First-principles data

At the optB88-vdW//rev-vdW-DF2 level, the reaction Ni(Me-amd)2(g) + 5 AlH3(N(CH3)3)(g) → NiAl3(s) + 2 AlH2(Me-amd)(g) + 5 N(CH3)3(g) + 11/2 H2(g) (Me-amd: N,N'-dimethylacetamidinate) (remark: this method missed its lab check, putting depositions too far uphill) shows a reaction free energy with each gas at 1 bar (200 °C) of -7.30 eV, a reaction free energy with each gas at 1 bar (300 °C) of -8.10 eV and a reaction free energy with each gas at 1 bar (400 °C) of -8.91 eV.

At the rev-vdW-DF2 level, the reaction Mo(PF3)6(g) + 2 SiHCl3(g) + 2 H2(g) → MoSi2(s) + 6 PF3(g) + 6 HCl(g) (remark: this method missed its lab check, putting depositions too far uphill) shows a reaction free energy with each gas at 1 bar (200 °C) of 0.34 eV, a reaction free energy with each gas at 1 bar (300 °C) of -0.76 eV and a reaction free energy with each gas at 1 bar (400 °C) of -1.84 eV.

At the optB88-vdW//rev-vdW-DF2 level, the reaction 1/2 [RhCl(CO)2]2(g) + 1/6 (CH3)2NNH2(g) → Rh(s) + 1/3 HCN(g) + 2 CO(g) + HCl(g) (remark: this method missed its lab check, putting depositions too far uphill) shows a reaction free energy with each gas at 1 bar (200 °C) of 0.13 eV, a reaction free energy with each gas at 1 bar (300 °C) of -0.25 eV and a reaction free energy with each gas at 1 bar (400 °C) of -0.61 eV.